r2SCAN gives the (100) surface plane of ZrYAs (space group I4/mmm) (8.1 Å thick film) a mean distance to the nearest neighbour of 2.899 Å, a distance between the film's outermost nuclei of 6.483 Å and a shortest distance between two atoms of 2.841 Å.